Calculated properties

Crystal & Space group & Functional & Elastic shear modulus [GPa] & Elastic modulus (E) [GPa] \\
\hline
LaTaC2 & R-3m & r2SCAN+rVV10 & 125 & 308 \\
Ti2Au2N & P-3m1 & DFT (r2SCAN) & 41 & 114 \\
La3MoN5 & I4/mcm & DFT (r2SCAN) & 67 & 170 \\
orthorhombic Nb7TiN12 & Pmm2, No. 25 & DFT (r2SCAN) & 170 & 433 \\